DFT results

crystal	case	functional	remark	binding energy with respect to a gas-phase SH radical, positive when bound, with charge q = -1 before and after [eV]
As dangling bond backed by one each of As, Ga and In, with a SH group added, near the interface of Al2O3 on As-terminated In0.5Ga0.5As(001)	d = 0.9 Å into In0.5Ga0.5As, interface 1: upper As-term. In0.5Ga0.5As(001)/Al2O3	r2SCAN	one site in one model; the site was built around H, so may be tight; a lower structure may be missing; the passivant doesn't stay bonded at the defect; the defect moves or rebonds away from this site; not checked against measurements	1.63